interstitial carbon at an asymmetric 86° grain boundary in hexagonal close-packed ruthenium, boundary planes (8 -9 1 5)/(4 -3 -1 -15), site ranked 62 of 84 by stability with a machine-learned interatomic potential (1 = most stable), 0.97 solute atoms/nm²; RPBE (remark: not checked against measurements); ΔE_seg (reference: solute at its most stable site in bulk Ru, negative = favourable): -0.04 eV